Within r2SCAN with HSE06 band edges, an O(i) center in ordered Ba0.25Sr0.75O [Cmmm] (remark: further charges may be stable) is found to have a (0/2-) CTL above the VBM of 2.58 eV and a (0/2-) CTL below the CBM of 1.59 eV.

Within HSE06, a W(Zn) center in ZnSe is found to have a (2+/+) CTL above the VBM of 1.19 eV, a (2+/+) CTL below the CBM of 1.23 eV, a (+/0) CTL above the VBM of 2.03 eV and a (+/0) CTL below the CBM of 0.39 eV.

A H(i) center in m-LaNbO4 was studied in DD-RSH-CAM, where its (+/0) CTL above the VBM equals 4.87 eV, its (+/0) CTL below the CBM equals 1.72 eV, its (0/-) CTL above the VBM equals 4.99 eV and its (0/-) CTL below the CBM equals 1.59 eV.

A V(In) center in In2Ti2O7 [C2/m] was studied in HSE06, where its (2+/+) CTL above the VBM equals 1.12 eV, its (2+/+) CTL below the CBM equals 3.74 eV, its (+/0) CTL above the VBM equals 1.80 eV and its (+/0) CTL below the CBM equals 3.07 eV.

Within DD-RSH-CAM, a Li(Zn) center in Cd2ZnSe3 [Imm2] (remark: further charges may be stable) is found to have a (+/-) CTL above the VBM of 0.29 eV and a (+/-) CTL below the CBM of 1.94 eV.

A Gd(Mg) center in ordered MgTe0.5Se0.5 [P3m1] (Wyck. 1a, frac. coords. 0 0 0) was studied in r2SCAN+rVV10 with HSE06 band edges (remark: further charges may be stable; 4f levels left out), where its (+/0) CTL above the VBM equals 2.44 eV and its (+/0) CTL below the CBM equals 0.22 eV.

Within r2SCAN with HSE06 band edges, an Al(Ti) center in Cu2TiTe3 [C2/m] is found to have a (0/-) CTL above the VBM of 0.01 eV and a (0/-) CTL below the CBM of 0.38 eV.

Within r2SCAN+rVV10 with HSE06 band edges, an O(P) center in K2Mg2AsP [P4mm] is found to have a (+/0) CTL above the VBM of 1.67 eV and a (+/0) CTL below the CBM of 0.60 eV.